Compound; Symmetry; Functional; Least direct gap by G0W0 from r2SCAN [eV]; Excess of the least direct gap over the band gap by G0W0 from r2SCAN [eV]
HgVO3; P-1; G₀W₀@r2SCAN; 3.55; 0.34